DFT results

1. TiSn3S3Se5 (space group No. 156), uniaxial strain ∥ [1-100]: +0.8%: rVV10 E(ε) − E(0) 0.124 meV per atom, tension-positive uniaxial stress 0.662 GPa
2. WTaNbAl9 (space group No. 42): DFT (LDA) E_f -0.30 eV per atom
3. V2SSeTe2 (space group No. 160): DFT (LDA) (remark: doubtful: it includes the strain energy of another functional's geometry) E_f -0.57 eV per atom
4. scandium(III) selenide (space group No. 71): DFT (r2SCAN) B0 52 GPa
5. SnGe5C2 (space group No. 35): rVV10 average volume per atom 19.6 Å³ per atom
6. SnPbS2 (space group No. 166): N12 E_f -0.39 eV per atom
7. MgNiO2 (space group No. 141): DFT (PBEsol) (remark: not the ground state) speed of sound (shear waves, polycrystal) 4.302 km s⁻¹, θD from elastic constants 683.2 K
8. NbRhCu4 (space group No. 216), under an applied pressure of 3 GPa: HSE12 theoretical energy band gap 0.00 eV
9. GeC2N4 (space group No. 224), constrained to the SiC2N4 lattice: DFT (r2SCAN) theoretical energy band gap 5.00 eV
10. Ta2WMoSe8 (space group No. 156): rVV10 N(E) within ~0.4 eV of EF 0.378 states/eV per atom, polycrystalline shear modulus in the Voigt-Reuss-Hill approximation 26.38 GPa, Hill-averaged Young's modulus 67.13 GPa, single-crystal elastic constant C11 154.1 GPa, single-crystal elastic constant C12 46.67 GPa, single-crystal elastic constant C13 12.03 GPa
11. TiNb3 (space group Immm): DFT (PBEsol) N(E) within ~0.2 eV of EF 1.530 states/eV per atom, Fermi-surface average of vF 3.589 10⁵ m/s
12. chromium diarsenide (space group No. 58): DFT (PBEsol) (remark: not the ground state; without LO-TO splitting) highest phonon wavenumber at q = 0 (without LO–TO splitting) 325 cm-1
13. MgZn2Cl6 (space group C2/m): HSE06+D3(BJ) highest Γ-point phonon frequency of the simulation cell 341.4 cm-1
14. MgZnSeTe (space group No. 160): DFT (r2SCAN) average volume per atom 27.6 Å³ per atom
15. TiNiAl2 (space group No. 123): DFT (LDA) theoretical energy band gap 0.00 eV
16. Pt4Cu (space group No. 139): PET-OMat-S (machine-learned potential) lowest optical-branch frequency at the BZ center (negative for an imaginary mode) 55.58 cm-1